With Boltzmann equation in PET-MAD, on a structure that the potential relaxed and DFT didn't, we obtain for orthorhombic BaLa2O4 (#62) (temperature: 300) a share of the lattice thermal conductivity that is tunnelling between modes at 300 K by the Boltzmann equation in a learned potential of 21 %, a share of the heat-carrying phonons' scattering that is by four-phonon collisions at 300 K by the Boltzmann equation in a learned potential of 11 % and a free path beyond which half of the heat is carried at 300 K by the Boltzmann equation in a learned potential of 10.4 nm.